non-crystalline MgSiO3, one He atom, most stable site in a single supercell, center 2.37 Å from the nearest unperturbed host atom, shortest guest–host distance d(He–O) = 2.48 Å, static by r²SCAN+rVV10 (remark: a learned potential made the glass) => Bader atomic charge Q(He) -0.02 e, max. glass-atom displacement 0.11 Å, glass strain energy 0.02 eV
added helium atom in amorphous Ru50Ta50, in one cell, at the highest saddle of the easiest endless path, with nearby atoms Ta 1.97, Ta 2.08, Ta 2.09, Ta 2.52 Å away by DFT (r2SCAN) (remark: a learned potential made the glass) => AIM charge of He -0.17 e, approximate partial molar volume of helium (per atom) 5.7 Å3, max. host atom displacement (Ru moves most) 0.42 Å
SiC (P63mc, No. 186), interstitial He at the single Shockley stacking fault (4,2) on (0001), 6H stacking, Zhdanov indices ordered towards the Si face, total charge 0 e by DFT (r2SCAN) => Bader atomic charge of He, minimum-energy site close to the fault's middle -0.10 e, He nearest-neighbour distance, lowest site near the middle of the fault 2.011 Å
amorphous La2O3, one He atom, at one cell's lowest site, centred 0.63 Å from the nearest atom of the undisturbed glass, closest contact He to La 2.69 Å, at rest by r²SCAN+rVV10 (remark: a learned potential made the glass; bonds of the glass change; counted from a lower form of the glass) => Bader atomic charge Q(He) -0.04 e, max. glass-atom displacement 2.29 Å, glass strain energy 0.02 eV
non-crystalline SiOₓ of composition x = 1.5 (Si44O66 cell), one He atom, most stable site in a single supercell, center 3.1 Å from the nearest unperturbed host atom, shortest guest–host distance d(He–O) = 3.11 Å, static by r²SCAN+rVV10 (remark: the glass is a bond-switching model) => Bader atomic charge Q(He) -0.01 e, max. glass-atom displacement 0.00 Å, glass strain energy 0.00 eV